{"compound": "ordered Sc0.125Al0.875N", "space_group": "#8", "system": "boron substitutional on nitrogen (B(N)), ordered compound, not a random alloy, Wyckoff site 2a, 4 × Al at d_avg = 1.94 Å", "method": "HSE06", "shortest B–Al separation, defect charge -1 [Å]": 2.03, "Δr(B) from the lattice site, q = -1 [Å]": 0.07, "shortest B–Al separation, defect charge -2 [Å]": 2.00, "Δr(B) from the lattice site, q = -2 [Å]": 0.11}
{"compound": "YAG (Y3Al5O12)", "space_group": "Ia-3d", "system": "B on O's site", "method": "HSE06", "remark": "this charge state isn't settled", "shortest B–Al separation, defect charge -2 [Å]": 1.93, "Δr(B) from the lattice site, q = -2 [Å]": 0.16, "shortest B–Al separation, defect charge -3 [Å]": 1.91, "Δr(B) from the lattice site, q = -3 [Å]": 0.38}
{"compound": "alpha-alumina", "space_group": "#167", "system": "boron substitutional on oxygen (B(O))", "method": "HSE06", "shortest B–Al separation, defect charge -2 [Å]": 1.90, "Δr(B) from the lattice site, q = -2 [Å]": 0.05, "shortest B–Al separation, defect charge -3 [Å]": 1.86, "Δr(B) from the lattice site, q = -3 [Å]": 0.02}